Simulation summary

With LDA on r²SCAN geometries, we obtain for the (110) antiphase boundary in SiC (F$\bar{4}$3m, #216) (laterally shifted from the ideal geometry, p = 10×10²⁰ cm⁻³) (remark: not checked against measurements) a fault energy per unit area of 1800 mJ/m².